DFT results

* LaEuMg4 (F-43m), (311) surface: r²SCAN+rVV10 surface energy σ 0.90 J/m2
* (10-1)-oriented triclinic Er2(SeO3)3 surface (P-1, #2): r²SCAN surface energy σ 0.41 J/m2
* (21-34)-oriented rhombohedral PbSnSe2 surface (R-3m, #166): RPBE (remark: perhaps lowered by a distortion) surface energy σ 0.06 J/m2
* (110)-oriented monoclinic Ag2In2TeS3 surface (C2, #5): r²SCAN surface energy σ 0.36 J/m2
* (001)-oriented tetragonal Hf4NiGa surface (P4/mcc, #124), spin-restricted: PBEsol surface energy σ 2.11 J/m2
* (10-11)-oriented hexagonal K6Na3AlSb4 surface (P63/mmc, #194): r²SCAN+rVV10 (remark: may be polar) surface energy σ 0.43 J/m2
* (112)-oriented tetragonal Al2SbAs surface (P-4m2, #115): r²SCAN surface energy σ 0.69 J/m2
* TaNiSi (Pnma), (001) surface, no spin: r²SCAN surface energy σ 2.82 J/m2
* (001)-oriented tetragonal BaSe2S surface (P-421m, #113): r²SCAN surface energy σ 0.36 J/m2
* (101)-oriented tetragonal InAs2Te surface (P4/mmm, #123): r²SCAN+rVV10 surface energy σ 0.14 J/m2
* Hf3Nb2Ga3 (P63/mcm), (11-20) surface: r²SCAN surface energy σ 2.43 J/m2
* Mn4Fe3Al (Immm), (001) surface: r²SCAN surface energy σ 2.25 J/m2
* (210)-oriented tetragonal Co14Pt surface (P42/mnm, #136): r²SCAN surface energy σ 2.24 J/m2
* LaPdCuSi2 (I-4m2), (104) surface: r²SCAN surface energy σ 1.34 J/m2
* (310)-oriented orthorhombic Gd2Si2O7 surface (Pnma, #62): r²SCAN surface energy σ 1.22 J/m2
* (110)-oriented thenardite-type Cd2SiO4 surface: r²SCAN surface energy σ 0.88 J/m2